Calculated properties

hexagonal Na3LiAl4C4 (P-6m2)
functional: MS2
density of states within about 0.4 eV of the Fermi level: 0.054 states/eV per atom

LuSe5 (Cmcm), +3% biaxial strain in the (010) plane
functional: r2SCAN+D3(BJ)
volume: 27.6 Å³ per atom

monoclinic Cr2Mn (C2/m), (010) biaxial strain, ε = -3%
functional: MEAM (force field)
volume: 11.8 Å³ per atom

monoclinic NiPdSn2S6 (Cm)
functional: r2SCAN+rVV10
mean distance from the Ni site to its 4 nearest neighbours: 2.249 Å

trigonal CoNi2 (P-3m1)
functional: GGA-PBEsol
computed band gap: 0.00 eV

tetragonal Co8Ni (I4/mmm)
functional: MACE-MPA-0 (machine-learned potential)
formation energy: 0.01 eV per atom

hexagonal Sb3Te4 (P63/m)
functional: r²SCAN
volume: 35.3 Å³ per atom

AlNbO4 (P21212), +1% biaxial strain in the (100) plane, other dimensions held
functional: GGA-PBEsol
computed smallest direct gap: 2.593 eV

rhombohedral KLuTe2 (R-3m)
functional: GGA-PBEsol
remark: without LO-TO splitting
highest zone-center phonon: 147 cm⁻¹

triclinic Si4CSn2Ge (P1)
functional: optPBE-vdW
remark: doubtful: it includes the strain energy of another functional's geometry
formation energy: 0.35 eV per atom

orthorhombic TiPtSi2 (Pmmm), -2% strain applied along the [010] axis
functional: r²SCAN
lattice constant a: 3.542 Å
lattice constant b: 3.726 Å
lattice constant c: 4.292 Å
density: 8.768 g/cm³
mean distance to the nearest neighbour: 2.571 Å
shortest distance from Ti to its first shell of neighbours: 2.571 Å

tetragonal NbTa2Fe3 (P4/mmm)
functional: HSE
magnetic moment: 0.63 μB per atom